Computed values

| Formula | Symmetry | System | Functional | Remark | Quadrupole coupling constant e²qQ/h of ⁷⁵As [MHz] | Voronoi spin population of the atom [electrons] |
|---|---|---|---|---|---|---|
| zinc-blende GaAs | F-43m | N on As's site next to Si on Ga's site, charge 0, spin 1/2, about Cs symmetry, nucleus: As with 1 Si at 2.45 Å and 3 Ga at 2.48 to 2.51 Å, 2.45 Å from the atom with the most spin, mean of 2 alike | DD-PBE0 on HSE06 geometries | this charge is never the stable one; probably depends on the cell's size | 64.1 | 0.027 |